Calculated properties

* Ti2ZrNi4Si4 in Immm: vdW-DF-cx (remark: doubtful: it includes the strain energy of another functional's geometry) E_form -0.87 eV/atom
* Ta4W2Mo3 in P-3m1: r2SCAN E_form -0.15 eV/atom